Simulation summary

SiH3Cl adsorbed on Si-terminated tetragonal MoSi2(112) precovered with 9.7 CO per nm², 1.24 nm² cell; rev-vdW-DF2 (remark: the surface itself rearranges; the layer rearranges into a lower form than its reference; an adsorbed state may be short-lived; the layer has a lower arrangement that the search missed; may include a further rebuilding of the surface); d_Si–H of the adsorbed species: 1.48 Å; d_Si–Cl of the adsorbed species: 2.09 Å